Computed values

Co substituting for Ni at the Σ3 (111)[1-10] symmetric tilt grain boundary in CsCl-type NiAl, 3.52 solute atoms per nm² by r2SCAN => smallest distance between an cobalt atom and any aluminum atom 2.48 Å, smallest distance between an cobalt atom and any nickel atom 2.75 Å, Bader-analysis charge state of the cobalt solute (negative = electrons gained) -1.67 e, Δδ_n (normal expansion, relative to clean GB) 0.00 Å